Simulation summary

rhombohedral perovskite lanthanum gallium oxide(11-20) slab, 8.4 Å slab by RPBE → CBM depth below vacuum 3.1 eV